DFT results

## AgIn4SnS8 (silver indium tin sulfide) (#160)
r2SCAN results
Ag-4d N(EF) per eV per Ag atom: 0.032
In-5s N(EF) per eV per In atom: 0.054
In-5p N(EF) per eV per In atom: 0.033
Sn-5s N(EF) per eV per Sn atom: 0.72
Sn-5p N(EF) per eV per Sn atom: 0.061
S-3p N(EF) per eV per S atom: 0.16